According to TASK, interstitial O near the interface of amorphous HfO2 on amorphous InGaZnO4 (5.5 Å into the amorphous HfO2 from interface 2, bonded to 2 Hf + 1 O at charge +2, bonded to 3 Hf at charge -2) (remark: one site in one model; a metastable level in HSE06; the defect moves or rebonds away from this site; its depth differs with its charge; the same calculation in HSE06 missed its lab check) has a thermodynamic transition level ε(0/-1) relative to the valence band maximum of amorphous InGaZnO4 of 1.47 eV.

According to B3LYP-D4/C-PCM, the aqueous cleavage of the Si-O bond of Si-OH at a bridgehead of the cage Si(OSiH2O)3SiH (a cluster model of SiO2) by water (helped by H3PO4) (3 additional explicit H₂O, etchant at 1 mol L⁻¹, associative reaction path) (remark: this method missed its lab check) has a Gibbs free energy at 25 °C of the upper point relative to the lower point (points taken from the ωB97M-V barrier) of 81.0 kJ mol⁻¹.